First-principles data

HSE06+D3 run on C6H2Br2N2O (P212121), at 4 GPa finished: longest distance from C to its first shell of neighbours = 1.426 Å, change in volume = -19.18 %
LAK run on NbPd (P4/mmm) finished: formation energy = -0.20 eV/atom
LDA run on Br4CdNa2 (Cmmm), -2.25% strain applied along the [001] axis finished: mean electron effective mass = 0.32 m_e
r2SCAN+rVV10 run on In3LuO8Sr2 (R-3m) finished: mean electron effective mass = 0.32 m_e
B1WC run on Ag3CuIn4Te8 (P-4) finished: calculated band gap = 0.92 eV
r2SCAN run on O10Sn3Sr4 (I4/mmm) finished: formation energy = -2.56 eV/atom
mTASK run on CoIrTa (Pmmm) finished: density of states within about 0.4 eV of the Fermi level = 0.517 states/eV per atom
r2SCAN run on rutile-type ruthenium(IV) oxide, biaxially strained by -1% in the (001) plane finished: density of states within about 0.2 eV of the Fermi level = 0.491 states/eV per atom, energy relative to the unstrained cell = 3.133 meV/atom, mean in-plane stress, positive in tension = -4.605 GPa